1. Si(100)-(2×1):F with F–Si–Si–F dimers, surface Si atom (bonded to F and 2 Si, and to Cl of the adsorbate; 1.5 Å below the adsorbate-free surface's top heavy atom; one of 2 alike) beside reacted Cl2 (split into 2 × Cl (on Si)), coverage = 0.85/nm2: r2SCAN ΔSCF on r2SCAN+rVV10 geometries (remark: other products may be lower) Si 2p3/2 BE (vs. E_vac of the adsorbate-free surface, one-point calibration to experiment) 107.54 eV, ΔEB(Si 2p3/2) relative to the substrate line 2.00 eV, initial-state component of the Si 2p3/2 binding energy shift with respect to the substrate line 1.29 eV, final-state relaxation term in BE(Si 2p3/2) − BE(substrate Si 2p3/2) 0.71 eV
2. gas-phase dissociative ionization e⁻ + LiCp → Li + Cp⁺ + 2 e⁻: PBE0-D3(BJ)//ωB97X-D3(BJ) (remark: not checked against measurements) thermochemical onset at 0 K 11.76 eV
3. hydrolytic Sn–N bond scission by H2O in aqueous solution (oxidised tin nitride surface modelled as a Sn(OH)₃-NHSn(OH)₃ cluster), extra explicit H2O: 3, medium: pure water, reaction: hydrolysis: PBE0-D3(BJ)/SMD//B3LYP-D4 (remark: this method missed its lab check; includes the metal's uptake of water; the metal may hold too few waters; forms with a further bridge, which can be much lower, were left out) complexation free energy at 25 °C (reactant complex minus separated reactants) -80.2 kJ mol⁻¹, activation free energy ΔG‡ for breaking the Sn-N bond at 25 °C (referenced to infinitely separated reactants) -28.7 kJ mol⁻¹, Gibbs free energy of the product complex relative to the separated reactants at 25 °C -82.9 kJ mol⁻¹
4. rearranged bare monoclinic HfO₂(001) after adsorption of 5.7 HF/nm², in-plane supercell area: 1.05 nm2: r2SCAN+rVV10 (remark: a rebuilt layer, which a real surface needn't reach; from a provisional projection) mean ICOHP of the intact O–Hf back bonds before modification, for surface O bonded to 1 H of the added atoms -7.19 eV, mean ICOHP of the intact O–Hf back bonds after modification, for surface O bonded to 1 added H -4.66 eV